{"compound": "Sr3NbTi2O9", "space_group": "P-3m1", "system": "neutral titanium antisite on the strontium site (TiSr) (site 2 of 2), 30-atom simulation cell, with respect to the elemental phases", "method": "MACE-MPA-0 (machine-learned potential)", "formation enthalpy [eV]": 3.65}